DFT results

- Pb2O3 in P21/c, (10-1) surface: r2SCAN surface formation energy 0.54 J/m^2